First-principles data

Compound, Space group, Functional, Shear modulus of elasticity [GPa], Young modulus [GPa], Poisson ratio (ν), Density [g cm⁻³], Bulk modulus [GPa], Universal anisotropy index (5G_V/GR + KV/KR − 6)
Co3Sn5Ge, C2/m, r2SCAN, 47.2, 120, 0.27, 7.54, 85.1, 2.3
Ca₂Ru₂GeSi, #99, r2SCAN, 45.1, 112, 0.24, 5.22, 65.9, 1.1
HfZrS, #156, r2SCAN, 60.5, 158, 0.30, 8.43, 133, 1.9
HfAgAuIn, #216, r2SCAN, 27.6, 77.4, 0.40, 13.1, 134, 9.8